Q: What does r2SCAN meta-GGA give for RuOBr₂ (Immm)?
A: The volume is 21.8 A^3/atom.

Task: estimate the an optimally tuned hybrid (PBE-based, with a spin-orbit correction) result for the scandium hafnium nitride ScHf₃N₅ (Cm).
Answer: calculated Eg^dir − Eg (optimally tuned hybrid) 0.24 eV

Task: estimate the HSE06 hybrid DFT result for Rb3La2Sb3 (Pmmn).
Answer: calculated electronic band gap 1.00 eV

Q: What does r2SCAN meta-GGA give for Li4AlSbO6 (C2)?
A: The density is 4.25 g/cc, the signed distance to the hull of all other phases (positive above) is -10 meV atom⁻¹ and the crystal binding energy relative to isolated atoms is 4.81 eV/atom.

Q: What does GGA-PBE give for NiCu₄Si₂S₇ (C2)?
A: The density is 3.98 g/cc, the signed distance to the hull of all other phases (positive above) is 26 meV atom⁻¹, the crystal binding energy relative to isolated atoms is 3.96 eV/atom and the density of states at the Fermi level is 0.42 per eV per atom.

Q: What does GGA-PBE give for half-Heusler PdMnSb (F-43m)?
A: The calculated electronic band gap is 0.00 eV.

Task: estimate the GGA-PBE result for Ta4Ni11 (C2/m).
Answer: density 12.08 g/cc, signed distance to the hull of all other phases (positive above) 8 meV atom⁻¹, crystal binding energy relative to isolated atoms 6.01 eV/atom and density of states at the Fermi level 0.41 per eV per atom

Task: estimate the HSE06 hybrid DFT result for the cobalt antimonide CoSb₃ (Im-3).
Answer: calculated direct gap Eg^dir 0.79 eV
Measurements on CoSb3 (Im-3) find a band gap of 0.23 eV (skutterudite).